Calculated properties

According to r2SCAN+rVV10, HgGeSb2 (I-42d) has an interband ε2 (3 eV) of 14 and an interband ε2 (5 eV) of 8.3.
According to DFT-r2SCAN, Sc3Ni8In (R3m) has an interband ε2 (3 eV) of 12 and an interband ε2 (5 eV) of 7.9.
At the DFT-r2SCAN level, B2 NiAl (Pm-3m) shows an interband ε2 (3 eV) of 11 and an interband ε2 (5 eV) of 8.7.
According to DFT-r2SCAN, Y4Ru2Pt (R-3m) has an interband ε2 (3 eV) of 12 and an interband ε2 (5 eV) of 9.3.
At the r2SCAN+rVV10 level, Sr4AlBi4 (P42/nmc) shows an interband ε2 (3 eV) of 11 and an interband ε2 (5 eV) of 8.3.
According to DFT-r2SCAN, Ti2W3Si4 (P21/c) has an interband ε2 (3 eV) of 13 and an interband ε2 (5 eV) of 10.
At the DFT-r2SCAN level, Sc3NiPt2Sn3 (P-62m) shows an interband ε2 (0.5 eV) of 4.5, an interband ε2 (0.75 eV) of 21, an interband ε2 (1 eV) of 29, an interband ε2 (1.25 eV) of 27, an interband ε2 (1.5 eV) of 27 and an interband ε2 (2 eV) of 21.
According to DFT-r2SCAN, BaPd12Si6 (R-3m) has an interband ε2 (0.5 eV) of 64, an interband ε2 (0.75 eV) of 40, an interband ε2 (1 eV) of 27, an interband ε2 (1.25 eV) of 21, an interband ε2 (1.5 eV) of 20 and an interband ε2 (2 eV) of 15.
According to DFT-r2SCAN, MnCuZnGa (Pmmm) has an interband ε2 (0.5 eV) of 18, an interband ε2 (0.75 eV) of 23, an interband ε2 (1 eV) of 38, an interband ε2 (1.25 eV) of 51, an interband ε2 (1.5 eV) of 38 and an interband ε2 (2 eV) of 25.
At the DFT-r2SCAN level, Hf4C2SbS (P-6m2) shows an interband ε2 (0.5 eV) of 43, an interband ε2 (0.75 eV) of 40, an interband ε2 (1 eV) of 34, an interband ε2 (1.25 eV) of 29, an interband ε2 (1.5 eV) of 27 and an interband ε2 (2 eV) of 15.
According to DFT-r2SCAN, HfTaN (P4/nmm) has an interband ε2 (0.5 eV) of 40, an interband ε2 (0.75 eV) of 27, an interband ε2 (1 eV) of 25, an interband ε2 (1.25 eV) of 27, an interband ε2 (1.5 eV) of 25 and an interband ε2 (2 eV) of 14.
According to DFT-r2SCAN, CoIr (P4/mmm) has an interband ε2 (0.5 eV) of 141, an interband ε2 (0.75 eV) of 119, an interband ε2 (1 eV) of 89, an interband ε2 (1.25 eV) of 69, an interband ε2 (1.5 eV) of 53 and an interband ε2 (2 eV) of 37.
According to DFT-r2SCAN, BaAuIn2Sn (Imm2) has an interband ε2 (0.5 eV) of 73, an interband ε2 (0.75 eV) of 39, an interband ε2 (1 eV) of 27, an interband ε2 (1.25 eV) of 27, an interband ε2 (1.5 eV) of 20 and an interband ε2 (2 eV) of 17.
According to DFT-r2SCAN, Pt12Ga3Sb (P4/mmm) has an interband ε2 (3 eV) of 22 and an interband ε2 (5 eV) of 8.1.
At the DFT-r2SCAN level, MgIr2Ge2 (P4/nmm) shows an interband ε2 (0.5 eV) of 39, an interband ε2 (0.75 eV) of 36, an interband ε2 (1 eV) of 26, an interband ε2 (1.25 eV) of 29, an interband ε2 (1.5 eV) of 28 and an interband ε2 (2 eV) of 20.
According to DFT-r2SCAN, Sc3Cu4Sn2Si2 (Immm) has an interband ε2 (0.5 eV) of 30, an interband ε2 (0.75 eV) of 25, an interband ε2 (1 eV) of 19, an interband ε2 (1.25 eV) of 17, an interband ε2 (1.5 eV) of 19 and an interband ε2 (2 eV) of 21.